DFT results

At the PBEsol level, Ru3Si2 (space group P-6m2) (on the lattice of Ru3Ge2) shows a computed VBM–CBM gap of 0.00 eV.